Computed values

Crystal & System & Functional & Remark & Result \\
\hline
m-hafnia & substitutional C impurity at the O site complexed with a substitutional Nb impurity at the Hf site, charge 0, spin 1/2, on the O site with 4 Hf at a mean 2.20 Å, about C1 symmetry, nucleus: O with 3 Hf at 2.04 to 2.15 Å, 2.9 Å from the atom with the most spin & PBEsol on HSE06 geometries & this charge is never the stable one & isotropic ¹⁷O hyperfine coupling a -6.35 MHz; axial ¹⁷O hyperfine coupling b (A∥ = a + 2b) -4.36 MHz; quadrupole coupling eQVzz/h of ¹⁷O -0.54 MHz; net spin on the atom (in its Voronoi cell) 0.031 electrons \\
theta-aluminum oxide & substitutional Ga impurity at the Al site complexed with an O vacancy, charge -1, spin 1/2, on the Al site with 4 O at a mean 1.77 Å and the O site with 3 Al at a mean 1.79 Å, about C1 symmetry, nucleus: O with 3 Al at 1.75 to 1.86 Å, 3.37 Å from the atom with the most spin & HSE06 & - & isotropic ¹⁷O hyperfine coupling a -34.9 MHz; axial ¹⁷O hyperfine coupling b (A∥ = a + 2b) -2.35 MHz; quadrupole coupling eQVzz/h of ¹⁷O 4.10 MHz; field-gradient asymmetry η 0.05; net spin on the atom (in its Voronoi cell) 0.023 electrons; net s spin on the atom (in its PAW sphere) 0.004 electrons \\